| crystal | case | method | remark | infrared intensity per cell for polarization perpendicular to the surface [km/mol] |
|---|---|---|---|---|
| hydroxylated α-cristobalite SiO2(101) (single silanols, 4.9 OH/nm²) | band of the C-H stretch of CH2 bonded to C and N (mixed with the antisymmetric C-H stretch of CH2 bonded to two C; the highest in wavenumber of 3 such; one mode per cell) at the reacting site after the step O-H* + SiMe3(NC4H8) → O-SiMe2(NC4H8)* + CH4, cell area 1.6 nm² | GGA-PBEsol | not checked against measurements; the product may have lower forms | 1.1 |
| hydroxylated m-HfO2(-111) with 2.3 terminal and 2.3 bridging OH groups per nm² | band of the torsion of OH bonded to Hf (mixed with the Hf-O stretch of OH bonded to Hf; motion of the slab's own bonds; 2 modes per cell) at the reacting site before the step O-H* + MoF6 → O-MoF5* + HF, cell area 1.3 nm² | GGA-PBEsol | not checked against measurements; other bonds also changed, which the equation doesn't show; less sure, as it couples to atoms that were held | 49 |
| otherwise H-covered Si(001)-2×1 | band of the scissor of SiH2 bonded to Cl and Ge (one mode per cell) at the reacting site after the step SiH2Cl2(g) → SiH2Cl* + Cl* (at the two atoms of one dimer (bare Si and bare Ge)), 2.4 nm² cell | r2SCAN+rVV10 | not checked against measurements; the product may have lower forms | 1.1 |
| hydroxylated α-Al2O3(0001), with 15.3 bridging OH per nm² | band of the bend of OH bonded to two Al (mixed with the wag of CH2 bonded to C and Ru; the 2nd highest in wavenumber of 3 such; one mode per cell) at the reacting site after the step Ru(dmbd)(CO)3 → Ru(dmbd)(CO)2* + CO (dmbd = 2,3-dimethylbutadiene), 1.4 nm² cell | GGA-PBEsol | not checked against measurements; the product may have lower forms | 1.7 |